Simulation summary

When the (100) surface of PdNiGe2 in Pmn21 (7.0 Å film) is calculated with PBEsol, the density of states within about 0.2 eV of the Fermi level is 0.418 states/eV per atom.
When the (100) surface of Hf4PtCd in C2/m (5.6 Å film) is calculated with LDA, the density of states within about 0.2 eV of the Fermi level is 2.079 states/eV per atom.
We ran PBE on LuOs2Si2 in I4/mmm and found that its density of states within about 0.2 eV of the Fermi level is 0.579 states/eV per atom.
When CoFe in Cmmm is calculated with PBE+rVV10L, the density of states within about 0.2 eV of the Fermi level is 0.864 states/eV per atom, the mean Fermi velocity is 3.684 10⁵ m/s, the spin polarisation near the Fermi level is -62.24 % and the largest spin moment on one atom is 2.553 μB. Experiment gives CoFe (CuZn type, Pm-3m) an ordered moment of 3 μB (for Fe, ordered state).
When a (11$\bar{2}$0)-oriented IrPd$_2$NiSi$_2$ surface in P3m1 (slab thickness = 5.9 Å) is calculated with r2SCAN, the density of states within about 0.2 eV of the Fermi level is 0.460 states/eV per atom.
We ran LDA on the (11-20) surface of PtNi2Cu2Al5 in P3m1 (7.9 Å film) and found that its density of states within about 0.2 eV of the Fermi level is 0.396 states/eV per atom.
We ran PBEsol on a (10$\bar{1}$0)-oriented Zr$_2$InC MAX phase surface (slab thickness = 5.8 Å) and found that its density of states within about 0.2 eV of the Fermi level is 0.853 states/eV per atom.
We ran PBE on IrCuAl2 in P63mc and found that its density of states within about 0.2 eV of the Fermi level is 0.405 states/eV per atom.
When a (100)-oriented PdNiSi$_2$ surface in Pmn2$_1$ (slab thickness = 10.2 Å) is calculated with PBEsol, the density of states within about 0.2 eV of the Fermi level is 0.381 states/eV per atom.
When a (11$\bar{2}$0)-oriented TaMoCN surface in P$\bar{6}$m2 (slab thickness = 5.8 Å) is calculated with PBEsol, the density of states within about 0.2 eV of the Fermi level is 0.533 states/eV per atom.
When a (11$\bar{2}$0)-oriented HfMoCN surface in P3m1 (slab thickness = 8.9 Å) is calculated with PBE, the density of states within about 0.2 eV of the Fermi level is 0.583 states/eV per atom.
We ran PBEsol on a (11$\bar{2}$0)-oriented Ru$_4$Co$_3$ surface in R$\bar{3}$m (slab thickness = 3.9 Å) and found that its density of states within about 0.2 eV of the Fermi level is 1.710 states/eV per atom, its spin polarisation near the Fermi level is -21.97 % and its largest spin moment on one atom is 1.510 μB.
When a (11$\bar{2}$0)-oriented L11 PtPd surface (slab thickness = 6.9 Å) is calculated with revPBE, the density of states within about 0.2 eV of the Fermi level is 1.757 states/eV per atom.
We ran PBEsol on Pt$_2$Ni$_3$ in C2/m and found that its density of states within about 0.2 eV of the Fermi level is 1.467 states/eV per atom, its spin polarisation near the Fermi level is -56.53 % and its largest spin moment on one atom is 0.672 μB.
We ran r2SCAN on a (100)-oriented HfTiCSi surface in Pmn2$_1$ (slab thickness = 7.6 Å) and found that its density of states within about 0.2 eV of the Fermi level is 0.394 states/eV per atom.
When a (110)-oriented inverse Heusler Mn$_2$CoSi surface (slab thickness = 7.9 Å) is calculated with PBE (remark: doubtful), the density of states within about 0.2 eV of the Fermi level is 0.834 states/eV per atom, the spin polarisation near the Fermi level is 5.64 % and the largest spin moment on one atom is 3.018 μB.
When a (001)-oriented HfTa$_2$C$_3$ surface in Immm (slab thickness = 19.2 Å) is calculated with PBE, the density of states within about 0.2 eV of the Fermi level is 0.284 states/eV per atom.
When a (100) film of NiSi (nickel monosilicide) (thickness ~10 Å, Al replacing the outermost Si atoms) is calculated with PBEsol, the density of states within about 0.2 eV of the Fermi level is 0.448 states/eV per atom.
We ran PBE on a (110)-oriented AgCuIn$_6$ surface in C2/m (slab thickness = 3.9 Å) and found that its density of states within about 0.2 eV of the Fermi level is 0.495 states/eV per atom.
When a (001) film of AuCu$_5$ (film thickness ~13 Å, {111}-oriented with respect to the parent cubic axes, Mg in place of the outermost Cu) is calculated with LDA, the density of states within about 0.2 eV of the Fermi level is 0.353 states/eV per atom.
We ran SCAN on a sheet of HfTe2 in P-3m1 (4 layers) and found that its density of states within about 0.2 eV of the Fermi level is 0.239 states/eV per atom.
We ran rev-vdW-DF2 on Co$_2$ZrSi$_2$ in I4/mmm and found that its density of states within about 0.2 eV of the Fermi level is 0.508 states/eV per atom.
We ran optB88-vdW on a (111)-oriented L12 Pt$_3$Zn surface (slab thickness = 8.9 Å) and found that its density of states within about 0.2 eV of the Fermi level is 0.911 states/eV per atom.
We ran PBEsol on a (0001)-oriented rhombohedral nickel subsulfide surface (slab thickness = 9.3 Å) and found that its density of states within about 0.2 eV of the Fermi level is 0.863 states/eV per atom.
When the (010) surface of ZrTi2N3 in Immm (8.8 Å film) is calculated with LDA, the density of states within about 0.2 eV of the Fermi level is 0.486 states/eV per atom.
We ran WC on CdO in Fm-3m and found that its density of states within about 0.2 eV of the Fermi level is 0.246 states/eV per atom and its mean Fermi velocity is 2.266 10⁵ m/s.
We ran RPBE on rocksalt zirconium carbide and found that its density of states within about 0.2 eV of the Fermi level is 0.153 states/eV per atom and its mean Fermi velocity is 5.624 10⁵ m/s.
We ran r2SCAN on CuZnAsBr in R3m and found that its density of states within about 0.2 eV of the Fermi level is 0.235 states/eV per atom and its mean Fermi velocity is 7.048 10⁵ m/s.
When a (10$\bar{1}$0)-oriented HfZrC$_2$ surface in R$\bar{3}$m (slab thickness = 5.7 Å) is calculated with PBE, the density of states within about 0.2 eV of the Fermi level is 0.645 states/eV per atom.
When fcc copper is calculated with PBE, the density of states within about 0.2 eV of the Fermi level is 0.278 states/eV per atom and the mean Fermi velocity is 11.52 10⁵ m/s.
When RuFe2Ni in P4/mmm is calculated with PBE, the density of states within about 0.2 eV of the Fermi level is 1.696 states/eV per atom, the mean Fermi velocity is 1.836 10⁵ m/s, the spin polarisation near the Fermi level is -24.13 %, the shear modulus (Hill average) is 41.78 GPa, the Young's modulus (Hill average) is 114.2 GPa and the elastic constant C11 is 199.9 GPa.
When L12 Ag$_3$In is calculated with LDA (remark: doubtful), the density of states within about 0.2 eV of the Fermi level is 0.319 states/eV per atom.